Calculated properties

We ran RPBE//r²SCAN+rVV10 on initially clean monoclinic WO3(001) with 3.7 O per nm² each replaced by 2 Cl (surface area of 1.08 nm² per cell) and found that its vacuum level offset between the modified and unmodified surfaces (modified minus unmodified), referenced to the bulk-like region of the slab is 0.41 eV.
We ran r²SCAN+rVV10 on a surface Ga atom (bonded to 3 O, and to N of the adsorbate; 1.6 Å below the adsorbate-free surface's top heavy atom) beside the adsorbed product of the step OH* + N2H4 → NHNH2* + H2O on hydroxylated β-Ga2O3(010) surface with 5.8 terminal and 5.8 bridging OH groups per nm² (at a coverage of 0.73/nm²) (remark: the product may have lower forms) and found that its minimum bond distance r_min(Ga–O) is 1.84 angstrom, its longest Ga–O bond length is 1.90 angstrom and its gallium–nitrogen bond distance to the adsorbate is 1.87 angstrom.
We ran r²SCAN with semicore states on an O atom (bonded to 4 In at 2.15 to 2.21 Å) in amorphous In-Ga oxide (In:Ga = 3:1) (defect-free, quenched sample 5) (remark: such values missed their lab check; a learned potential made the glass) and found that its ¹⁷O quadrupolar coupling constant C_Q is -1.69 MHz.
When the etch step (*O)3Si(OH) + H2O(g) + H2O(g) → (*O)2Si(OH)2 + *OH + H2O(g) (H2O breaking the Si-O back bond, with a second H2O as the proton's relay) on hydroxylated α-quartz SiO2(10-10) with 7.6 vicinal silanols nm⁻² (simulation cell of 1.31 nm²) is calculated with transition-state theory on HSE06-D3(BJ)//r²SCAN+rVV10 with a ωB97M-V cluster correction (remark: r2SCAN+rVV10 missed its lab check on barriers; a lower path may exist; the products lie above the transition state), the common logarithm of the rate coefficient in s⁻¹ for crossing the barrier from the adsorbed state at 25 °C is -28.4, the common logarithm of the rate coefficient in s⁻¹ for crossing the barrier from the adsorbed state at 250 °C is -10.9 and the common logarithm of the rate coefficient in s⁻¹ for crossing the barrier from the adsorbed state at 600 °C is -1.6.
When a Nb adatom on Ti(0001) is calculated with r²SCAN+rVV10 (remark: this method missed its lab check on barriers; functionals disagree on its spin), the hopping barrier along the easiest diffusion direction is 0.032 eV.
We ran r²SCAN+rVV10 on a gain peak (mostly the antisymmetric C-H stretch of CH3 bonded to N) in the infrared difference spectrum (after less before, reacting groups only, field normal to the surface, 20 cm-1 line width) of the step Hf(NMe2)4 → Hf(NMe2)3* + NMe2* on Ir(111) (clean) (in-plane cell area of 1.0 nm²) (remark: not checked against measurements; the product may have lower forms) and found that its per-cell gain in infrared absorption intensity, given as that of one equally tall line is 14 km/mol.
We ran r²SCAN on r²SCAN+rVV10 geometries on intact adsorbed H2O2 on aminated m-HfO2(001) with 3.8 bridging NH2/nm² and 3.8 bridging OH/nm² (at a coverage of 0.95/nm²) (remark: the surface is metastable, as it has a lower form) and found that its vacuum level (VL) shift due to the adsorbate, referenced to the adsorbate-free surface is 0.13 eV.
When the gas-phase protolysis Mo(CH2CHCH2)Cp(CO)2 + H2O2 → Mo(OOH)Cp(CO)2 + CH3CHCH2 is calculated with ωB97M-V//ωB97X-D3(BJ) (remark: this method missed its lab check on transition metals' reaction enthalpies), the ΔH_rxn at 298 K is 25.0 kJ mol⁻¹, the Gibbs free energy change for the reaction at 100 °C and 1 bar is 15.8 kJ mol⁻¹, the Gibbs free energy change for the reaction at 200 °C and 1 bar is 13.2 kJ mol⁻¹, the Gibbs free energy change for the reaction at 300 °C and 1 bar is 10.5 kJ mol⁻¹ and the Gibbs free energy change for the reaction at 400 °C and 1 bar is 7.9 kJ mol⁻¹.
We ran rev-vdW-DF2 on loss of one H atom from adsorbed CH3N(CH3)CH2CH2NCH3 to the surface, forming CH3N(CH3)CH2CH2NCH2* and H*, on Al-terminated Ni2Al3(10-11) (remark: not checked against measurements) and found that its reaction energy with each species adsorbed separately is -0.13 eV.
When diffusion of subsurface B toward the Al/Rh-terminated RhAl(110) surface (from the preferred subsurface site in the top 2.15 Å to the preferred adsorption site, at 1.3 B atoms per nm²) is calculated with r²SCAN+rVV10 + harmonic transition-state theory on rescaled rev-vdW-DF2 geometries and vibrations (remark: not checked against measurements; run without spin, though it may be magnetic), the log10 k (k in s⁻¹) at 200 °C is 11.9, the log10 k (k in s⁻¹) at 300 °C is 12.1 and the log10 k (k in s⁻¹) at 400 °C is 12.2.
When the reaction Ti(NH2)CpCl3* → Ti(HCl)Cp(NH)Cl2* on N/Ti-terminated TiN(100) is calculated with r²SCAN+rVV10//rev-vdW-DF2 (remark: this method puts whole depositions too far uphill; a bond is so stretched that an adsorbate may be little more than its pieces), the reaction energy with each species adsorbed separately is 2.04 eV.
When Sb in place of one Ni atom 4.0 Å below the ferromagnetic Ni(111) surface is calculated with RPBE on rescaled rev-vdW-DF2 geometries (remark: the same calculation in rev-vdW-DF2 missed its lab check on pure metals), the energy to replace one nickel atom with antimony, referred to gaseous SbH3 less 3/2 H2 and to ferromagnetic solid nickel is -0.98 eV.